Zn4Cu4Pd (space group I4/mmm) by r²SCAN → electronic DOS at the Fermi energy 0.29 per eV per atom
ordered BaGa1.5Al0.5 (space group Fmmm) by r²SCAN → electronic DOS at the Fermi energy 0.59 per eV per atom